{"compound": "HfNiSi2", "space_group": "P4/nmm", "system": "Zn substituting for Ni, 1 in 8", "method": "MACE-MPA-0 (machine-learned potential)", "substitution energy [eV]": 0.87}
{"compound": "Ti12AgZn3", "space_group": "P4/mmm", "system": "Sn substituting for Zn (site 2 of 2), 1 in 6", "method": "r2SCAN+SOC", "remark": "doubtful: it includes the strain energy of another functional's geometry", "substitution energy [eV]": -0.88}